Computed values

r2SCAN gives O-doped 3C-SiC (F-43m) with 3.12% of the Si sites substituted (1.5×10²¹ cm⁻³) (periodic impurities in the neutral charge state, lattice vectors from r2SCAN before doping, defect point group C_2v, SOC off) (remark: not checked against measurements) a share of the conduction band edge on O of 1.7 % and a spin splitting of the conduction band edge (minority minus majority) of -0.025 eV.